Calculated properties

Crystal & Space group & Case & Method & Remark & Result & measured \\
\hline
Mn$_{2}$Ni$_{4}$InGa & R-3m, #166 & -2.4% uniaxial strain along [1-100] & GGA-PBEsol & - & density of states within about 0.2 eV of the Fermi level 0.654 states/eV per atom; spin polarisation near the Fermi level -28.56 %; largest spin moment on one atom 3.347 μB; energy relative to the unstrained cell 2.893 meV/atom; uniaxial stress, positive in tension -2.911 GPa & - \\
ReSeTe & - & ultrathin sheet & GGA-PBEsol & doubtful: the cell's symmetry or starting geometry may have kept it from a lower structure & density of states within about 0.2 eV of the Fermi level 0.890 states/eV per atom & - \\
SbBN$_{2}$ & P-6m2, #187 & on the lattice of AlBN2 & optB86b-vdW & - & density of states within about 0.2 eV of the Fermi level 0.443 states/eV per atom; mean Fermi velocity 4.226 10⁵ m/s & - \\
platinum (Pt) & Im-3m, #229 & - & GGA-PBE & - & density of states within about 0.2 eV of the Fermi level 0.959 states/eV per atom & - \\
TiWCo$_{6}$ & P4/mmm, #123 & - & TPSS & - & density of states within about 0.2 eV of the Fermi level 0.819 states/eV per atom & - \\
Nb$_{2}$W$_{2}$Mo & C2/m, #12 & -3% biaxial strain in the (001) plane, other dimensions held & GGA-PBE & - & density of states within about 0.2 eV of the Fermi level 0.489 states/eV per atom & - \\
AuMn & Pm-3m & - & r²SCAN & not the ground state & density of states within about 0.2 eV of the Fermi level 0.421 states/eV per atom; mean Fermi velocity 9.180 10⁵ m/s; spin polarisation near the Fermi level -34.64 %; largest spin moment on one atom 4.158 μB & AuMn (phase not stated): ordered moment = 4.6 μB (for Mn, neutron diffraction) \\
Si$_{3}$C$_{2}$Sn & P3m1, #156 & at 6 GPa & LAK & - & density of states within about 0.2 eV of the Fermi level 0.254 states/eV per atom & - \\
AlB$_{3}$N$_{3}$P & P3m1, #156 & at 1.5 GPa & LDA & - & density of states within about 0.2 eV of the Fermi level 0.088 states/eV per atom & - \\
In$_{2}$TeS & P4/mmm, #123 & - & LDA & - & density of states within about 0.2 eV of the Fermi level 0.366 states/eV per atom; mean Fermi velocity 8.910 10⁵ m/s & - \\
Ga$_{4}$Sn$_{3}$Pb & I-42m, #121 & at 0.5 GPa & revPBE+D3(BJ) & doubtful & density of states within about 0.2 eV of the Fermi level 0.486 states/eV per atom & - \\
Ag7In3 & P3m1 & - & PBE+D3(BJ)+SOC & - & density of states within about 0.2 eV of the Fermi level 0.334 states/eV per atom & - \\
VFe$_{2}$Be & Fm-3m, #225 & on the lattice of VFe2Al & TPSS & doubtful & density of states within about 0.2 eV of the Fermi level 0.809 states/eV per atom; mean Fermi velocity 2.114 10⁵ m/s; spin polarisation near the Fermi level -84.78 %; largest spin moment on one atom 0.748 μB & - \\
ordered PtS0.5Se0.5Te & Pm & - & r2SCAN+rVV10 & - & density of states within about 0.2 eV of the Fermi level 0.271 states/eV per atom & - \\
RuSi2 & Fm-3m & on the lattice of CoSi2 & AM05 & - & density of states within about 0.2 eV of the Fermi level 0.574 states/eV per atom; mean Fermi velocity 6.676 10⁵ m/s & - \\
WMoS$_{6}$ & P4mm, #99 & - & LDA & - & density of states within about 0.2 eV of the Fermi level 0.276 states/eV per atom & - \\
TiVP$_{2}$S$_{6}$ & - & ultrathin sheet, -0.8% biaxial strain in its plane & LDA & - & density of states within about 0.2 eV of the Fermi level 0.333 states/eV per atom; spin polarisation near the Fermi level -95.00 %; largest spin moment on one atom 1.305 μB; energy relative to the unstrained cell 1.180 meV/atom; mean in-plane stress, positive in tension -0.734 N/m & - \\
FeB-type YNi & - & -0.8% biaxial strain in the (001) plane & rSCAN & - & density of states within about 0.2 eV of the Fermi level 0.695 states/eV per atom & - \\
TaTiSi2 & Cmmm & - & GGA-PBEsol & - & density of states within about 0.2 eV of the Fermi level 0.502 states/eV per atom & - \\
VPtNi & Imm2, #44 & - & RPBE & - & density of states within about 0.2 eV of the Fermi level 0.869 states/eV per atom; mean Fermi velocity 3.380 10⁵ m/s & - \\
Fe$_{5}$Co$_{4}$Pd & P4/mmm, #123 & +1% biaxial strain in the (001) plane, other dimensions held & GGA-PBEsol & - & density of states within about 0.2 eV of the Fermi level 0.762 states/eV per atom; spin polarisation near the Fermi level -64.24 %; largest spin moment on one atom 2.871 μB; mean in-plane stress, positive in tension 4.365 GPa & - \\
TaWS$_{4}$ & P-6m2, #187 & - & PBE+D3(BJ) & - & density of states within about 0.2 eV of the Fermi level 0.386 states/eV per atom & - \\
ScGaN$_{2}$ & P4/mmm, #123 & on the lattice of ScInN2 & GGA-PBEsol & doubtful & density of states within about 0.2 eV of the Fermi level 0.065 states/eV per atom & - \\
Sb$_{4}$Bi$_{3}$Br$_{3}$ & C2/m, #12 & - & GGA-PBE & - & density of states within about 0.2 eV of the Fermi level 0.541 states/eV per atom & - \\
TiSnS$_{4}$ & Cmmm, #65 & - & GGA-PBE & doubtful & density of states within about 0.2 eV of the Fermi level 0.123 states/eV per atom & - \\
HfNb$_{3}$Mo$_{2}$C$_{3}$ & P3m1, #156 & - & GGA-PBE & - & density of states within about 0.2 eV of the Fermi level 0.507 states/eV per atom & - \\
Na$_{2}$Br$_{3}$ & R-3c, #167 & - & GGA-PBEsol & - & density of states within about 0.2 eV of the Fermi level 0.835 states/eV per atom & - \\
Ga$_{3}$Li & Pm-3m, #221 & - & GGA-PBE & doubtful & density of states within about 0.2 eV of the Fermi level 0.400 states/eV per atom; mean Fermi velocity 10.79 10⁵ m/s & - \\
LaPd$_{2}$In & P6$_{3}$/mmc, #194 & at 8 GPa & r²SCAN & doubtful: the average over energy may be far from the value at the Fermi level itself, and can even change the other way & density of states within about 0.2 eV of the Fermi level 0.485 states/eV per atom & - \\
TaVN2 & P4/mmm & - & revTPSS & - & density of states within about 0.2 eV of the Fermi level 0.535 states/eV per atom; spin polarisation near the Fermi level 27.23 %; largest spin moment on one atom 1.288 μB & - \\
TiMoH & Cm & - & r²SCAN & - & density of states within about 0.2 eV of the Fermi level 0.681 states/eV per atom; mean Fermi velocity 3.811 10⁵ m/s & - \\
NbSbBr & P3m1 & - & LDA & - & density of states within about 0.2 eV of the Fermi level 0.665 states/eV per atom; mean Fermi velocity 3.608 10⁵ m/s & - \\